Calculated properties

We ran HISS on a vacant In site near the interface of HfO2 with In-terminated InAs(001) (6.7 Å into the InAs from interface 2, the lower cation-terminated (001) face of InAs against HfO2, at a site bonded to 4 As) (remark: one site in one model; a metastable level in HSE06; a broken-symmetry spin state; the same calculation in HSE06 missed its lab check) and found that its transition level above valence band of InAs (-1/-2) is 0.41 eV.